DFT results

| crystal | space group | system | theory | remark | result |
|---|---|---|---|---|---|
| tetragonal palladium monoxide | P4₂/mmc | r2SCAN-optimized geometry | PBEsol + Boltzmann transport with a constant mean free path | the same calculation in r2SCAN missed its lab check; it has a gap, or nearly one, in some functional, so may be no metal; the mean Hall coefficient's sign depends on the scattering that is assumed | low-field ordinary Hall constant at 295 K for a field applied along the a direction (positive if hole-like) -4.06 ×10⁻¹⁰ m³/C; ordinary weak-field Hall coefficient at 295 K with the field along the c axis (negative for electron-like carriers) 12.4 ×10⁻¹⁰ m³/C; ordinary Hall coefficient R_0 in the weak-field limit at 295 K, averaged over directions (negative for electron-like carriers) 1.42 ×10⁻¹⁰ m³/C |
| clean (001) face of HfO₂ in the monoclinic phase | - | O atom (bonded to H and C, and to Hf of the surface; donating an H bond to O) of intact adsorbed acetylacetone (enol), areal coverage of 0.95 per square nanometer | HSE06 ΔSCF on r²SCAN+rVV10 geometries | its lab check passed, but had no case like this; the surface is metastable, as it has a lower form; at best metastable, as a reacted form is lower; a bond of the surface opens | O 1s core-level binding energy (CLBE, from the surface's pre-adsorption vacuum level, aligned to one measured peak) 538.48 eV; oxygen 1s core-electron binding energy shift (ΔCEBE) from the same level in the substrate 2.44 eV |